Q: What does HSE give for cesium on the barium site in tetragonal BaAl₂Te₄ [P4/nbm] (substituted fraction x = 1/4)?
A: The theoretical width of the largest electronic gap close to E_F is 2.342 eV and the theoretical energy separation between the highest filled and lowest empty states is 0.000 eV.

Q: What does revTPSS give for rhombohedral Mg₂CoWO₆ [R3]?
A: The theoretical width of the largest electronic gap close to E_F is 1.225 eV and the theoretical energy separation between the highest filled and lowest empty states is 1.225 eV.

Task: estimate the AM05 result for a neutral silicon-on-carbon antisite defect (next to 4 Si) in tetragonal TiSi₄C₅ [I4̄] (40-atom simulation cell).
Answer: theoretical width of the largest electronic gap close to E_F 1.049 eV and theoretical energy separation between the highest filled and lowest empty states 1.049 eV

Task: estimate the r2SCAN+D3(BJ) result for a neutral vacant indium site (site 6 of 7) in monoclinic In₇GaSe₇S [Pm] (32-atom simulation cell).
Answer: theoretical width of the largest electronic gap close to E_F 0.994 eV and theoretical energy separation between the highest filled and lowest empty states 0.000 eV

Task: estimate the HSE result for antimony on the selenium site (site 1 of 3) in orthorhombic Ag₃PSe₄ [Pmn2₁] (substituted fraction x = 1/16).
Answer: theoretical width of the largest electronic gap close to E_F 0.760 eV, theoretical energy separation between the highest filled and lowest empty states 0.760 eV, net spin magnetization integrated over the cell 1 μB and highest spin moment of any atom 0.274 μB

Task: estimate the r²SCAN result for zirconium on the bismuth site (site 2 of 2) in triclinic Bi₄V₂O₁₁ [P1̄] (substituted fraction x = 1/8) (remark: doubtful).
Answer: theoretical width of the largest electronic gap close to E_F 2.054 eV

Q: What does HSE give for nitrogen on the carbon site in rhombohedral Y₂CS [R3̄m] (substituted fraction x = 1/7)?
A: The theoretical width of the largest electronic gap close to E_F is 0.451 eV and the theoretical energy separation between the highest filled and lowest empty states is 0.000 eV.

Task: estimate the HLE17 result for the neutral carbon interstitial in orthorhombic Ta₂O₅ [Cmmm] (28-atom simulation cell).
Answer: theoretical width of the largest electronic gap close to E_F 2.119 eV and theoretical energy separation between the highest filled and lowest empty states 2.119 eV
As measured, undoped Ta2O5 (phase not stated) has a band gap of 3.9 eV.